{"compound": "bare Cu(111) plus 9.1 Cl/nm²", "system": "one impact of a neutral 15 eV Ar atom, θi = 0°, aim point 0.1 Å off the centre of the largest gap between the top atoms, impact parameters 0.09 Å to Cu (0.5 Å below the top) and 1.39 Å to Cu (2.5 Å below the top), T = 0 K, at the instant of maximum force on the projectile", "method": "PBEsol on r2SCAN geometries", "remark": "not checked against measurements; one trajectory, not a mean", "P.E. w.r.t. the resting slab and a non-interacting projectile [eV]": 9.81}
{"compound": "m-HfO2(-111) fluorinated to 18.3 F atoms/nm²", "system": "one impact of a neutral 50 eV Ar atom, incident at 75° from the normal, on a line that passes 0.66 Å from F 1.8 Å above the top and 1.29 Å from F 1.0 Å above the top, slab at 0 K, at the moment of the greatest force on the projectile", "method": "r2SCAN meta-GGA", "remark": "not checked against measurements; one trajectory, not a mean", "P.E. w.r.t. the resting slab and a non-interacting projectile [eV]": 10.91}
{"compound": "Cl-terminated Si(100)-(2×1) (one Cl per dimer atom)", "system": "one impact of a neutral 25 eV Cl atom, incident along the surface normal, on a trajectory passing 1.91 Å from the Si atom 1.2 Å below the top and 0.14 Å from the Si atom 2.5 Å below the top, substrate at 0 K, at the moment of maximum force on the projectile", "method": "RPBE on r2SCAN geometries", "remark": "not checked against measurements; one trajectory, not a mean", "P.E. w.r.t. the resting slab and a non-interacting projectile [eV]": 11.73}
{"compound": "1L-WS2", "system": "one impact of a neutral 25 eV Ar atom, incident along the normal, aimed at a point 0.1 Å from the highest W atom, on a line that passes 1.77 Å from S at the top and 1.80 Å from S at the top, slab at 0 K, at the moment of the greatest force on the projectile", "method": "RPBE on r2SCAN geometries", "remark": "not checked against measurements; one trajectory, not a mean", "P.E. w.r.t. the resting slab and a non-interacting projectile [eV]": 18.96}
{"compound": "free sheet of graphene", "system": "one impact of a neutral 15 eV Ar atom, incident along the normal, on a line that passes 1.10 Å from C at the top and 1.11 Å from C at the top, slab at 0 K, at the moment of the greatest force on the projectile", "method": "PBEsol on r2SCAN geometries", "remark": "not checked against measurements; one trajectory, not a mean", "P.E. w.r.t. the resting slab and a non-interacting projectile [eV]": 8.54}
{"compound": "reconstructed adsorbate-free β-Si3N4(0001)", "system": "one impact of a neutral 75 eV Ar atom, incident along the normal, aimed at a point 0.1 Å from the highest Si atom, on a line that passes 0.10 Å from Si 0.6 Å below the top and 1.66 Å from N at the top, slab at 0 K, at the moment of the greatest force on the projectile", "method": "RPBE on r2SCAN geometries", "remark": "not checked against measurements; one trajectory, not a mean", "P.E. w.r.t. the resting slab and a non-interacting projectile [eV]": 38.13}
{"compound": "reconstructed amorphous SiO2 with F", "system": "one impact of a neutral 50 eV Ar atom, impinging along the normal, aimed 0.1 Å from the highest Si, with the line 0.89 Å from an F atom 0.8 Å over the top and 0.10 Å from an Si atom 0.4 Å under the top, surface at 0 K, at maximum projectile force", "method": "PBEsol on r2SCAN geometries", "remark": "not checked against measurements; one trajectory, not a mean; a learned potential made the glass", "P.E. w.r.t. the resting slab and a non-interacting projectile [eV]": 15.01}
{"compound": "(100) face of TiN with no adsorbed species", "system": "one impact of a neutral 5 eV O atom, incident along the normal, aimed at a point 0.1 Å from the highest Ti atom, on a line that passes 0.10 Å from Ti 0.2 Å below the top and 0.10 Å from N 2.2 Å below the top, slab at 0 K, at the moment of the greatest force on the projectile", "method": "RPBE on r2SCAN geometries", "remark": "not checked against measurements; one trajectory, not a mean", "P.E. w.r.t. the resting slab and a non-interacting projectile [eV]": 5.17}
{"compound": "free h-BN monolayer in vacuum", "system": "one impact of a neutral 35 eV Ar atom, incident along the normal, on a line that passes 0.71 Å from B at the top and 0.73 Å from N at the top, slab at 0 K, at the moment of the greatest force on the projectile", "method": "RPBE on r2SCAN geometries", "remark": "not checked against measurements; one trajectory, not a mean", "P.E. w.r.t. the resting slab and a non-interacting projectile [eV]": 16.41}
{"compound": "O/Mo(110) (2×1), θ = 0.5 ML, threefold-hollow adsorption", "system": "one impact of a neutral 50 eV Ar atom, incident at 75° from the normal, on a line that passes 1.74 Å from O 1.1 Å above the top and 1.92 Å from O 1.1 Å above the top, slab at 0 K, at the moment of the greatest force on the projectile", "method": "RPBE on r2SCAN geometries", "remark": "not checked against measurements; one trajectory, not a mean", "P.E. w.r.t. the resting slab and a non-interacting projectile [eV]": 7.74}
{"compound": "Cl-terminated Si0.5Ge0.5(100)-(2×1) (one Cl per dimer atom)", "system": "one impact of a neutral 35 eV Ar atom, vertical incidence, aimed 0.1 Å from the highest Si, line passing 0.64 Å from an Cl at z = +1.9 Å and 0.10 Å from an Si at z = 0 (z up from the top), slab 0 K, at the projectile's peak force", "method": "RPBE on r2SCAN geometries", "remark": "not checked against measurements; one trajectory, not a mean", "P.E. w.r.t. the resting slab and a non-interacting projectile [eV]": 15.64}
{"compound": "1L-MoS2", "system": "one impact of a neutral 25 eV F atom, incident along the normal, aimed at a point 0.1 Å from the highest Mo atom, on a line that passes 1.77 Å from S at the top and 1.80 Å from S at the top, slab at 0 K, at the moment of the greatest force on the projectile", "method": "r2SCAN meta-GGA", "remark": "not checked against measurements; one trajectory, not a mean", "P.E. w.r.t. the resting slab and a non-interacting projectile [eV]": 19.57}
{"compound": "(100) face of MgO with no adsorbed species", "system": "one impact of a neutral 5 eV H atom, incident along the normal, aimed at a point 0.1 Å from the highest Mg atom, on a line that passes 0.10 Å from Mg at the top and 0.09 Å from O 2.1 Å below the top, slab at 0 K, at the moment of the greatest force on the projectile", "method": "RPBE on r2SCAN geometries", "remark": "not checked against measurements; one trajectory, not a mean", "P.E. w.r.t. the resting slab and a non-interacting projectile [eV]": 4.94}